DFT results

With MS0, we obtain for Ta2Nb4C3 (space group Cm) an electronic density of states near the Fermi level (within about 0.4 eV) of 0.385 states/eV per atom.
Calculations on a substitutional In impurity at the Ru site in Ru2B3 (space group #194) (1 out of 16) with r²SCAN+SOC yield an electronic density of states near the Fermi level (within about 0.4 eV) of 0.233 states/eV per atom.
With WC, we obtain for AlAu3Mn2 (space group #99) an electronic density of states near the Fermi level (within about 0.4 eV) of 0.503 states/eV per atom, a spin polarisation in the vicinity of the Fermi level of -38.84 % and a maximum site-projected spin moment of 4.142 μB.
Calculations on a neutral In-on-Cu antisite in In3Cu2Y3 (space group #157) (24-atom simulation cell) with hybrid DFT (HSE06) yield an electronic density of states near the Fermi level (within about 0.4 eV) of 0.470 states/eV per atom.
Calculations on a neutral O interstitial in MoVTi6C4 (space group #160) (24-atom simulation cell) with DFT-PBEsol yield an electronic density of states near the Fermi level (within about 0.4 eV) of 0.671 states/eV per atom.
Calculations on coulsonite (V2FeO4) with DFT (LDA) yield an electronic density of states near the Fermi level (within about 0.4 eV) of 0.860 states/eV per atom and a maximum site-projected spin moment of 3.257 μB.
With rMS-RPBEl, we obtain for a neutral Ni-on-Cu antisite in Mg2NiCu3 (space group R-3m) (24-atom cell) an electronic density of states near the Fermi level (within about 0.4 eV) of 0.468 states/eV per atom.
Calculations on a substitutional Y impurity at the Zr site (next to 4 Hf and 8 Zr) in Zr6HfMg (space group #123) (1 out of 24) with N12 yield an electronic density of states near the Fermi level (within about 0.4 eV) of 1.248 states/eV per atom.
With DFT (r2SCAN), we obtain for ScRu2Ge2 (space group I4/mmm) an electronic density of states near the Fermi level (within about 0.4 eV) of 0.515 states/eV per atom.
With r²SCAN+rVV10, we obtain for HfZr2TiN4 (space group P3m1) an electronic density of states near the Fermi level (within about 0.4 eV) of 0.278 states/eV per atom.
With DFT-PBEsol, we obtain for Zr3CuAl3Ge2 (space group P-62m) an electronic density of states near the Fermi level (within about 0.4 eV) of 0.373 states/eV per atom.
Calculations on a substitutional P impurity at the B site in AlB2-type ZrB2 (1 out of 16) with DFT-PBEsol yield an electronic density of states near the Fermi level (within about 0.4 eV) of 0.196 states/eV per atom.
Calculations on a neutral Ag vacancy defect (next to 5 Ag and 7 Pt) in AgPt2 (space group #143) (36-atom simulation cell) with r²SCAN+SOC yield an electronic density of states near the Fermi level (within about 0.4 eV) of 0.788 states/eV per atom.
With r²SCAN+rVV10, we obtain for a substitutional N impurity at the O site in cubic ReO3 (8.33% N-doped) an electronic density of states near the Fermi level (within about 0.4 eV) of 0.196 states/eV per atom.
With DFT (r2SCAN), we obtain for Se substituting for Ir in IrO2 (space group P42/mnm) (12.5% Se) an electronic density of states near the Fermi level (within about 0.4 eV) of 0.458 states/eV per atom.
With OFR2, we obtain for a substitutional Ga impurity at the Si site (site 1 of 2) in TaSiC2 (space group #8) (1 out of 12) an electronic density of states near the Fermi level (within about 0.4 eV) of 0.303 states/eV per atom.
With r²SCAN+SOC, we obtain for a neutral Ga-on-Au antisite in GaZnAu2Sr (space group #119) (25-atom simulation cell) an electronic density of states near the Fermi level (within about 0.4 eV) of 0.422 states/eV per atom.
Calculations on a neutral H interstitial in ordered Hf0.75Zr0.25Se1.5Te0.5 (space group #10) (24-atom simulation cell) with MS1 yield an electronic density of states near the Fermi level (within about 0.4 eV) of 0.172 states/eV per atom.
Calculations on Pd5PtGeSi2 (space group #38) with HSE12s yield an electronic density of states near the Fermi level (within about 0.4 eV) of 0.176 states/eV per atom.
Calculations on BiPtSe (space group #198) with DFT-PBEsol yield an electronic density of states near the Fermi level (within about 0.4 eV) of 0.431 states/eV per atom.
Calculations on a substitutional Cd impurity at the In site in In3AuRh2Y3 (space group #189) (5.56% Cd-doped) with DFT (r2SCAN) yield an electronic density of states near the Fermi level (within about 0.4 eV) of 0.606 states/eV per atom.
With DFT (r2SCAN), we obtain for CuPdPtCo (space group #99) an electronic density of states near the Fermi level (within about 0.4 eV) of 0.718 states/eV per atom, a spin polarisation in the vicinity of the Fermi level of -53.67 % and a maximum site-projected spin moment of 2.218 μB.
Calculations on Co3Zr2Si5 (space group #15) with DFT (r2SCAN) yield an electronic density of states near the Fermi level (within about 0.4 eV) of 0.293 states/eV per atom, a spin polarisation in the vicinity of the Fermi level of 1.13 % and a maximum site-projected spin moment of 0.474 μB.
Calculations on a substitutional Ti impurity at the Pd site (site 1 of 2) in TiAl3-type Pd3Ta (1 out of 27) with HISS yield an electronic density of states near the Fermi level (within about 0.4 eV) of 0.273 states/eV per atom.